First-principles data

formula & space group & method & volume per atom [A^3/atom] \\
\hline
Ac2AlTiO6 & C2/m & r2SCAN+U & 12 \\